DFT results

Within r2SCAN, ZnSnSb2 in I-42d (+3.6% biaxial strain in the (001) plane, other dimensions held) is found to have a mean nearest-neighbour (NN) spacing of 2.762 Å, a shortest Sn–neighbor distance in the first coordination shell of 2.891 Å and a distance from tin to the furthest atom in its first coordination sphere of 2.891 Å.
Pd3Ge (palladium germanide) in Pm-3m (using the Pd3Sn cell parameters) was studied in r2SCAN, where its mean nearest-neighbour (NN) spacing equals 2.829 Å and its Ge-site bond length averaged over the 12 nearest neighbours equals 2.829 Å.
Within PBEsol, ScBiS2 (scandium bismuth sulfide) in C2/c (under uniaxial strain of -2.4% in the [010] direction, other dimensions fixed) is found to have a mean nearest-neighbour (NN) spacing of 2.573 Å, a shortest Bi–neighbor distance in the first coordination shell of 2.745 Å and a distance from bismuth to the furthest atom in its first coordination sphere of 2.745 Å.
S3SeTe4Zr4 in P3m1 (using the Sn4S3SeTe4 cell parameters) was studied in rVV10, where its mean nearest-neighbour (NN) spacing equals 2.746 Å and its Zr-site bond length averaged over the 6 nearest neighbours equals 2.803 Å.
Within r2SCAN, GeSi5C6 in C222 (on the lattice of SnSi5C6) is found to have a mean nearest-neighbour (NN) spacing of 1.925 Å and a Ge-site bond length averaged over the 4 nearest neighbours of 1.998 Å.
CaVNiAs2 (calcium vanadium nickel arsenide) in I-4m2 (using the SrVNiAs2 cell parameters) was studied in PBEsol, where its mean nearest-neighbour (NN) spacing equals 2.575 Å and its Ca-site bond length averaged over the 20 nearest neighbours equals 3.536 Å.
Within r2SCAN, Al2SSe2 in Imm2 (using the Ga2SSe2 cell parameters) is found to have a mean nearest-neighbour (NN) spacing of 2.281 Å and an Al-site bond length averaged over the 4 nearest neighbours of 2.369 Å.
AlBN2 in Cm ((001)-plane biaxial strain: +1.5%, cell clamped out of plane) was studied in r2SCAN+rVV10, where its mean nearest-neighbour (NN) spacing equals 1.594 Å, its shortest N–neighbor distance in the first coordination shell equals 1.500 Å and its distance from nitrogen to the furthest atom in its first coordination sphere equals 1.527 Å.